Computed values

At the transition-state theory on rev-vdW-DF2//r²SCAN+rVV10 (no better than guessing on published processes) level, the initial uptake of methoxo(methyl)bis(methylcyclopentadienyl)hafnium after the inhibitor acetylacetone (enol) (100 Pa; a full layer wherever it stays) on bare Cu(111) versus amorphous SiO2 with 4.1 OH per nm² (precursor at 10 Pa) (remark: this method missed its lab check on sticking probabilities; first steps on ideal surfaces, not a film's selectivity; one patch of a glass that a learned potential made; the limits are for a further step that takes 1 s or no time; the reference surface relaxed to a lower form; the slab has a lower form; this approach missed its lab check on selectivity; uptake on Cu(111) may be too low) shows a lower limit of log10 of the uptake rate on Cu(111) over that on SiO2 (150 °C) of -11.7, a lower limit of log10 of the uptake rate on Cu(111) over that on SiO2 (250 °C) of -10.0, a lower limit of log10 of the uptake rate on Cu(111) over that on SiO2 (350 °C) of -8.3, a upper limit of log10 of the uptake rate on Cu(111) over that on SiO2 (150 °C) of -3.4, a upper limit of log10 of the uptake rate on Cu(111) over that on SiO2 (250 °C) of -3.3 and a upper limit of log10 of the uptake rate on Cu(111) over that on SiO2 (350 °C) of -2.7.